Computed values

* amorphous InGaZnO4 (cooled at 3 K/ps), O atom (bonded to 2 Ga and 2 Zn; 3.95 Å from the defect) at an O vacancy holding one H (charge -1; as H on metal; the missing O was bonded to 1 In, 1 Ga and 1 Zn; nearest metals Ga at 1.6 Å, In at 1.9 Å, Zn at 1.9 Å, Ga at 3.2 Å and In at 3.5 Å): HSE06 on r²SCAN geometries (remark: such values missed their lab check; a learned potential made the glass; metals trap two of the electrons, and in HSE06 such forms are almost never as stable as charge +1; includes a lasting rearrangement of the glass) NQCC C_Q for ¹⁷O 1.62 MHz
* amorphous multicomponent oxide with In, Ga and Zn cations in a mole ratio of 2:1:3, O atom (of a hydroxyl; neighbours Ga at 1.94 Å (which has 4 O), Zn at 2.03 Å (4 O), Zn at 2.28 Å (5 O); H at 0.986 Å; 0.99 Å from the defect) at interstitial H (charge -1; as a hydroxyl; nearest metals Zn at 2.4 Å, Ga at 2.4 Å, Zn at 2.4 Å, Zn at 2.7 Å and Ga at 3.1 Å): HSE06 on r²SCAN geometries (remark: such values missed their lab check; a learned potential made the glass; it may ionize in a larger cell; metals trap two of the electrons, and in HSE06 such forms are almost never as stable as charge +1) NQCC C_Q for ¹⁷O -5.25 MHz, quadrupolar asymmetry 0.49
* amorphous multicomponent oxide with In, Ga and Zn cations in a mole ratio of 3:1:1, O atom (bonded to 3 In and 1 Zn; 2.99 Å from the defect) at an O vacancy (charge +2; the missing O was bonded to 1 In and 2 Ga; nearest metals Ga at 2.1 Å, Ga at 2.2 Å, In at 2.8 Å, In at 3.4 Å and In at 3.5 Å): r²SCAN (remark: such values missed their lab check; a learned potential made the glass) NQCC C_Q for ¹⁷O 3.76 MHz, quadrupolar asymmetry 0.09
* amorphous multicomponent oxide with In, Ga and Zn cations in a mole ratio of 3:2:1, O atom (bonded to 1 In, 1 Ga and 1 Zn at 1.83 to 2.15 Å) (the lower in coupling of 2 such), quenched, defect-free, sample ID 7: HSE06 on r²SCAN geometries (remark: such values missed their lab check; a learned potential made the glass) NQCC C_Q for ¹⁷O 4.63 MHz
* amorphous In-Zn-O with In:Zn = 2:1, O atom (bonded to 1 In and 3 Zn; 2.56 Å from the defect) at interstitial H (charge -1; as H on metal; nearest metals Zn at 2.0 Å, In at 2.0 Å, Zn at 2.0 Å, Zn at 2.3 Å and Zn at 3.1 Å): r²SCAN (remark: such values missed their lab check; a learned potential made the glass; it may ionize in a larger cell; usually not the lowest form at this charge) NQCC C_Q for ¹⁷O 1.65 MHz, quadrupolar asymmetry 0.69
* amorphous In-Ga-O with In:Ga = 3:1, O atom (bonded to 3 In and 1 Ga; 3.43 Å from the defect) at interstitial H (charge -1; as a hydroxyl; nearest metals Ga at 2.3 Å, In at 2.7 Å, In at 2.8 Å, In at 2.9 Å and In at 3.1 Å): LAK on r²SCAN geometries (remark: such values missed their lab check; a learned potential made the glass; metals trap two of the electrons, and in HSE06 such forms are almost never as stable as charge +1; includes a lasting rearrangement of the glass) NQCC C_Q for ¹⁷O 2.25 MHz
* amorphous In-Zn-O with In:Zn = 1:5, O atom (bonded to 4 Zn; 2.71 Å from the defect) at interstitial H (charge +1; as a hydroxyl; nearest metals Zn at 2.2 Å, Zn at 2.4 Å, Zn at 2.6 Å, Zn at 2.7 Å and In at 2.8 Å): HSE06 on r²SCAN geometries (remark: such values missed their lab check; a learned potential made the glass) NQCC C_Q for ¹⁷O -2.86 MHz
* amorphous multicomponent oxide with In, Ga and Zn cations in a mole ratio of 1:4:1, O atom (bonded to 3 Ga at 1.84 to 1.93 Å), quenched, defect-free, sample ID 8: r²SCAN (remark: such values missed their lab check; a learned potential made the glass) NQCC C_Q for ¹⁷O 5.77 MHz, quadrupolar asymmetry 0.43
* amorphous multicomponent oxide with In, Ga and Zn cations in a mole ratio of 3:1:2, O atom (bonded to 2 In and 2 Zn; 2.79 Å from the defect) at interstitial H (charge -1; as H on metal; nearest metals Zn at 1.6 Å, Zn at 1.8 Å, Zn at 3.0 Å, Zn at 3.6 Å and Ga at 3.7 Å): HSE06 on r²SCAN geometries (remark: such values missed their lab check; a learned potential made the glass; usually not the lowest form at this charge; includes a lasting rearrangement of the glass; the sign means little, as η is near 1) NQCC C_Q for ¹⁷O 1.46 MHz
* amorphous In-Zn-O with In:Zn = 5:1, O atom (bonded to 4 In; 3.65 Å from the defect) at interstitial H (charge +1; as a hydroxyl; nearest metals Zn at 2.5 Å, In at 2.6 Å, In at 2.6 Å, In at 3.0 Å and Zn at 3.2 Å): r²SCAN (remark: such values missed their lab check; a learned potential made the glass; the sign means little, as η is near 1) NQCC C_Q for ¹⁷O 1.26 MHz, quadrupolar asymmetry 0.96
* amorphous In-Ga-Zn oxide (In:Ga:Zn = 5:1:3), O atom (bonded to 2 In and 1 Zn; 3.90 Å from the defect) at an O vacancy (charge 0; the missing O was bonded to 1 In, 1 Ga and 1 Zn; nearest metals Ga at 1.4 Å, Zn at 1.6 Å, In at 2.1 Å, Zn at 3.3 Å and Zn at 3.4 Å): HSE06 on r²SCAN geometries (remark: such values missed their lab check; a learned potential made the glass) NQCC C_Q for ¹⁷O 4.33 MHz
* amorphous In-Ga oxide (In:Ga = 1:2), O atom (bonded to 2 In and 1 Ga; 1.84 Å from the defect) at interstitial H (charge +1; as a hydroxyl; nearest metals Ga at 2.4 Å, In at 2.6 Å, In at 2.7 Å, In at 2.9 Å and Ga at 3.1 Å): r²SCAN (remark: such values missed their lab check; a learned potential made the glass) NQCC C_Q for ¹⁷O 4.83 MHz, quadrupolar asymmetry 0.34
* amorphous Ga-Zn-O with Ga:Zn = 1:2, O atom (bonded to 1 Ga and 3 Zn; 2.95 Å from the defect) at an O vacancy (charge +2; the missing O was bonded to 1 Ga and 3 Zn; nearest metals Zn at 2.3 Å, Zn at 2.8 Å, Zn at 3.3 Å, Zn at 3.3 Å and Zn at 3.6 Å): r²SCAN (remark: such values missed their lab check; a learned potential made the glass; includes a lasting rearrangement of the glass) NQCC C_Q for ¹⁷O -1.79 MHz, quadrupolar asymmetry 0.59
* amorphous Ga-Zn-O with Ga:Zn = 1:1, O atom (bonded to 2 Ga and 2 Zn; 3.50 Å from the defect) at an O vacancy holding two H (charge +2; as one H on metal and a hydroxyl; the missing O was bonded to 2 Ga and 1 Zn; nearest metals Ga at 1.7 Å, Ga at 1.9 Å, Zn at 2.3 Å, Zn at 2.7 Å and Ga at 3.4 Å): LAK on r²SCAN geometries (remark: such values missed their lab check; a learned potential made the glass) NQCC C_Q for ¹⁷O -2.86 MHz
* amorphous Ga2O3, O atom (bonded to 3 Ga; 2.46 Å from the defect) at interstitial H (charge -1; as H on metal; nearest metals Ga at 1.6 Å, Ga at 1.8 Å, Ga at 3.3 Å, Ga at 3.3 Å and Ga at 3.4 Å): r²SCAN (remark: such values missed their lab check; a learned potential made the glass; usually not the lowest form at this charge) NQCC C_Q for ¹⁷O 5.66 MHz, quadrupolar asymmetry 0.53
* amorphous multicomponent oxide with In, Ga and Zn cations in a mole ratio of 1:2:1, O atom (bonded to 1 Ga and 2 Zn at 1.82 to 1.96 Å), quenched, defect-free, sample ID 6: r²SCAN (remark: such values missed their lab check; a learned potential made the glass) NQCC C_Q for ¹⁷O 4.50 MHz, quadrupolar asymmetry 0.78
* amorphous In-Ga-O with In:Ga = 1:1, O atom (bonded to 1 In and 2 Ga; to 2 In and 2 Ga without the defect; 2.55 Å from the defect) at an O vacancy holding one H (charge +1; as H on metal; the missing O was bonded to 3 In and 1 Ga; nearest metals In at 2.0 Å, In at 2.1 Å, Ga at 2.4 Å, In at 2.6 Å and In at 3.8 Å): LAK on r²SCAN geometries (remark: such values missed their lab check; a learned potential made the glass) NQCC C_Q for ¹⁷O -3.44 MHz
* amorphous In-Ga oxide (In:Ga = 2:1), O atom (bonded to 2 In and 2 Ga; 3.65 Å from the defect) at interstitial H (charge -1; as a hydroxyl; nearest metals Ga at 2.3 Å, Ga at 2.4 Å, In at 2.6 Å, In at 2.8 Å and Ga at 3.0 Å): HSE06 on r²SCAN geometries (remark: such values missed their lab check; a learned potential made the glass; it may ionize in a larger cell; metals trap two of the electrons, and in HSE06 such forms are almost never as stable as charge +1; includes a lasting rearrangement of the glass) NQCC C_Q for ¹⁷O -3.02 MHz
* amorphous In-Zn oxide (In:Zn = 1:2), O atom (bonded to 3 In and 1 Zn; 3.52 Å from the defect) at an O vacancy (charge +2; the missing O was bonded to 4 Zn; nearest metals Zn at 2.0 Å, Zn at 2.1 Å, Zn at 2.3 Å, Zn at 2.5 Å and Zn at 3.5 Å): LAK on r²SCAN geometries (remark: such values missed their lab check; a learned potential made the glass; includes a lasting rearrangement of the glass) NQCC C_Q for ¹⁷O -2.43 MHz
* amorphous In-Ga-Zn oxide (In:Ga:Zn = 2:3:1), O atom (bonded to 1 In, 2 Ga and 1 Zn; 3.80 Å from the defect) at interstitial H (charge -1; as a hydroxyl; nearest metals Zn at 2.3 Å, Zn at 2.4 Å, In at 2.6 Å, Ga at 2.6 Å and Ga at 2.7 Å): r²SCAN (remark: such values missed their lab check; a learned potential made the glass; metals trap two of the electrons, and in HSE06 such forms are almost never as stable as charge +1; includes a lasting rearrangement of the glass) NQCC C_Q for ¹⁷O -1.93 MHz, quadrupolar asymmetry 0.76
* amorphous In-Ga oxide (In:Ga = 1:5), O atom (bonded to 3 Ga; 3.91 Å from the defect) at an O vacancy (charge +2; the missing O was bonded to 3 Ga; nearest metals Ga at 1.8 Å, Ga at 2.3 Å, Ga at 2.4 Å, Ga at 2.5 Å and In at 3.5 Å): HSE06 on r²SCAN geometries (remark: such values missed their lab check; a learned potential made the glass; the sign means little, as η is near 1) NQCC C_Q for ¹⁷O 4.60 MHz
* am-In2O3, O atom (bonded to 4 In; 2.76 Å from the defect) at an O vacancy holding one H (charge +1; as H on metal; the missing O was bonded to 4 In; nearest metals In at 2.0 Å, In at 2.4 Å, In at 2.5 Å, In at 2.6 Å and In at 3.4 Å): HSE06 on r²SCAN geometries (remark: such values missed their lab check; a learned potential made the glass) NQCC C_Q for ¹⁷O 4.13 MHz
* amorphous Ga-Zn oxide (Ga:Zn = 5:1), O atom (bonded to 3 Ga at 1.83 to 1.98 Å) (the lower in coupling of 2 such), defect-free, quenched sample 7: r²SCAN (remark: such values missed their lab check; a learned potential made the glass) NQCC C_Q for ¹⁷O 5.25 MHz, quadrupolar asymmetry 0.27
* amorphous multicomponent oxide with In, Ga and Zn cations in a mole ratio of 1:3:2, O atom (bonded to 2 Ga and 1 Zn; 2.68 Å from the defect) at an O vacancy holding two H (charge +2; as one H on metal and a hydroxyl; the missing O was bonded to 2 Ga and 2 Zn; nearest metals Zn at 1.5 Å, Ga at 1.9 Å, Zn at 2.2 Å, Ga at 2.3 Å and Ga at 3.3 Å): r²SCAN (remark: such values missed their lab check; a learned potential made the glass) NQCC C_Q for ¹⁷O 2.97 MHz, quadrupolar asymmetry 0.74
* amorphous multicomponent oxide with In, Ga and Zn cations in a mole ratio of 2:1:1, O atom (bonded to 1 Ga and 2 Zn; to 2 Ga and 2 Zn without the defect; 2.79 Å from the defect) at an O vacancy (charge 0; the missing O was bonded to 1 In, 2 Ga and 1 Zn; nearest metals Ga at 1.6 Å, Ga at 1.6 Å, In at 2.2 Å, Zn at 2.4 Å and In at 3.7 Å): LAK on r²SCAN geometries (remark: such values missed their lab check; a learned potential made the glass) NQCC C_Q for ¹⁷O -3.38 MHz
* amorphous Ga-Zn-O with Ga:Zn = 2:1, O atom (bonded to 2 Ga and 1 Zn; 3.16 Å from the defect) at an O vacancy holding one H (charge +1; as H on metal; the missing O was bonded to 3 Ga; nearest metals Ga at 1.7 Å, Ga at 2.1 Å, Ga at 3.0 Å, Ga at 3.0 Å and Zn at 3.1 Å): r²SCAN (remark: such values missed their lab check; a learned potential made the glass) NQCC C_Q for ¹⁷O -4.56 MHz, quadrupolar asymmetry 0.88
* amorphous Ga-Zn-O with Ga:Zn = 1:5, O atom (bonded to 1 Ga and 3 Zn at 1.88 to 2.12 Å), quenched, defect-free, sample ID 5: r²SCAN (remark: such values missed their lab check; a learned potential made the glass) NQCC C_Q for ¹⁷O 1.78 MHz, quadrupolar asymmetry 0.68
* amorphous multicomponent oxide with In, Ga and Zn cations in a mole ratio of 5:1:6, O atom (bonded to 1 In, 1 Ga and 2 Zn; 3.32 Å from the defect) at an O vacancy holding one H (charge +1; as H on metal; the missing O was bonded to 4 Zn; nearest metals Zn at 1.9 Å, Zn at 1.9 Å, Zn at 1.9 Å, Zn at 2.2 Å and Ga at 3.4 Å): LAK on r²SCAN geometries (remark: such values missed their lab check; a learned potential made the glass) NQCC C_Q for ¹⁷O 2.20 MHz
* amorphous multicomponent oxide with In, Ga and Zn cations in a mole ratio of 1:3:6, O atom (bonded to 1 In, 1 Ga and 1 Zn at 1.83 to 2.06 Å), quenched, defect-free, sample ID 5: HSE06 on r²SCAN geometries (remark: such values missed their lab check; a learned potential made the glass) NQCC C_Q for ¹⁷O 3.54 MHz
* amorphous multicomponent oxide with In, Ga and Zn cations in a mole ratio of 4:1:1, O atom (bonded to 3 In and 1 Ga; 2.61 Å from the defect) at interstitial H (charge +1; as a hydroxyl; nearest metals Zn at 2.4 Å, Zn at 2.5 Å, In at 2.6 Å, Ga at 2.6 Å and Ga at 2.8 Å): LAK on r²SCAN geometries (remark: such values missed their lab check; a learned potential made the glass) NQCC C_Q for ¹⁷O -3.15 MHz
* amorphous multicomponent oxide with In, Ga and Zn cations in a mole ratio of 1:1:2, O atom (bonded to 1 In, 1 Ga and 1 Zn; 3.22 Å from the defect) at an O vacancy (charge +2; the missing O was bonded to 1 Ga and 3 Zn; nearest metals Zn at 2.2 Å, Zn at 2.3 Å, Zn at 2.3 Å, Ga at 2.7 Å and Zn at 3.2 Å): r²SCAN (remark: such values missed their lab check; a learned potential made the glass) NQCC C_Q for ¹⁷O 3.62 MHz, quadrupolar asymmetry 0.60
* amorphous multicomponent oxide with In, Ga and Zn cations in a mole ratio of 4:2:3, O atom (bonded to 2 In and 1 Zn; 2.53 Å from the defect) at an O vacancy holding two H (charge 0; as two H on metals; the missing O was bonded to 1 In, 1 Ga and 2 Zn; nearest metals Ga at 1.6 Å, Zn at 1.9 Å, In at 2.5 Å, Zn at 2.7 Å and Zn at 3.4 Å): HSE06 on r²SCAN geometries (remark: such values missed their lab check; a learned potential made the glass) NQCC C_Q for ¹⁷O 4.84 MHz